Calculated properties

Within r²SCAN, hexagonal DyHg3 in P63/mmc, hexagonal is found to have a crystal density of 13.70 g cm⁻³, a formation energy with respect to competing phases of -47 meV/atom and a total density of states (TDOS) at EF of 0.45 per eV per atom.